Calculations on the point defect B(Hf) in monoclinic HfO2 in P21/c (net spin moment: 1 μB for charge 0, 0 μB for charge -1) with DD-r²SCAN (remark: it has rearranged away from the named sites; the host also self-traps holes; from an extrapolated curve; such barriers missed their lab check, and real ones can be far lower) yield a classical capture barrier from the configuration-coordinate curves (hole capture at charge -1) of 0.00 eV and a Marcus capture barrier (hole capture at charge -1) of 0.00 eV. Calculations on the Vac(N)–Ge(Si) center in β-Si3N4 in P63/m (N sublattice position coordinated by 3 Si atoms, mean separation 1.73 Å, total spin magnetization 0 μB (charge state +1), 1 μB (charge state 0), metastable state of the +1 defect) with r2SCAN (remark: from an extrapolated curve; such barriers missed their lab check, and real ones can be far lower) yield a classical capture barrier from the configuration-coordinate curves (electron capture at charge +1) of 1.13 eV. Calculations on the point defect Pt(Ga) in hexagonal GaN (net spin moment: 2 μB for charge +1, 3 μB for charge 0) with DD-r²SCAN (remark: from an extrapolated curve; such barriers missed their lab check, and real ones can be far lower) yield a classical capture barrier from the configuration-coordinate curves (hole capture at charge 0) of 0.21 eV. With r2SCAN, we obtain for C on O's site next to interstitial H in alpha-quartz SiO2 in P3221 (net spin 1 μB at charge 0 and 0 μB at charge -1) (remark: from an extrapolated curve; such barriers missed their lab check, and real ones can be far lower) a classical capture barrier from the configuration-coordinate curves (hole capture at charge -1) of 2.41 eV. With r2SCAN, we obtain for the point defect Se(C) in 4H-SiC (hexagonal C site, spin moment 1 μB in charge state +1 and 0 μB in charge state 0) (remark: such barriers missed their lab check, and real ones can be far lower) a classical capture barrier from the configuration-coordinate curves (electron capture at charge +1) of 0.00 eV, a Marcus capture barrier (electron capture at charge +1) of 0.01 eV, a classical capture barrier from the configuration-coordinate curves (hole capture at charge 0) of 1.50 eV and a Marcus capture barrier (hole capture at charge 0) of 2.47 eV. With HSE06, we obtain for the Vac(Si)–Ga(Si) center in Si-I (net spin moment: 0 μB for charge +1, 1 μB for charge 0) (remark: from an extrapolated curve; such barriers missed their lab check, and real ones can be far lower) a classical capture barrier from the configuration-coordinate curves (electron capture at charge +1) of 1.44 eV.